| compound | space group | method | result |
|---|---|---|---|
| hexagonal Bi3SrBa2Li3 | P63/mcm | r²SCAN+rVV10 | mass per unit volume 5.87 g/cm³; energy relative to the most stable decomposition products 10 meV per atom; cohesion energy 3.12 eV per atom |
| monoclinic CaSnC2O6 | P21 | DFT-r2SCAN | mass per unit volume 3.67 g/cm³; cohesion energy 5.64 eV per atom |